Calculated properties

Calculations on the (101) facet of FePt4Zn (P4/mmm, no. 123) (10.6 Å thick) with HSE06 (remark: doubtful: the cells may be in different spin or electronic states, so their differences needn't come from the stated change) yield a net moment of 0.7 μB/atom.

Calculations on a 2D slab of V2CdCl6 (C2/m, no. 12) (layer number N = 1) with rVV10 (remark: not the ground state) yield a net moment of 0.7 μB/atom.

With r2SCAN, we obtain for the (10-11) surface of CoPt2Cu2 (R-3m) (4.6 Å film) a net moment of 0.6 μB/atom.

With BEEF-vdW, we obtain for the (100) surface of ZrWCoSi2 (I-4m2) (7.5 Å film) a net moment of 0.1 μB/atom.

Calculations on the (0001) facet of Ru2Co (P-3m1, no. 164) (6.3 Å thick) with MS-B86bl yield a net moment of 0.3 μB/atom.

Calculations on the (010) facet of Cr5MnRh6 (Cmmm, no. 65) (11.3 Å thick) with PBEsol (remark: not the ground state; doubtful) yield a net moment of 0.5 μB/atom.

Calculations on NiAgF2 (R-3m) with HISS yield a net moment of 0.5 μB/atom.

With HSE12, we obtain for the (100) facet of Mg3MnO4 (I4/mmm, no. 139) (10.6 Å thick) (remark: not the ground state) a net moment of 0.6 μB/atom.

Calculations on Gd3Ag3Si2Ge (P-62m, no. 189) with HSE06 yield a net moment of 2.4 μB/atom.

Calculations on TiFe3Al2 (P4/mmm, no. 123) with r2SCAN yield a net moment of 0.3 μB/atom.

Calculations on the (010) facet of BaVSn2F8 (P-1, no. 2) (16.5 Å thick) with HISS yield a net moment of 0.2 μB/atom.

Calculations on the (100) facet of NdNiSb2 (P4/nmm, no. 129) (4.3 Å thick) with PBEsol+SOC yield a net moment of 0.8 μB/atom.